First-principles data

## hydrogen-passivated silicon (110) surface outside the reaction site, reaction SiHCl3(g) → SiCl3* + H* (dissociative adsorption) at two bonded surface atoms (bare Si and bare Si), lateral cell area of 1.25 nm²
RPBE//r²SCAN+rVV10 results
remark: not checked against measurements
binding energy before reaction (negative if bound): 0.29 eV
overall reaction energy, from the separated reactants to the product: -1.30 eV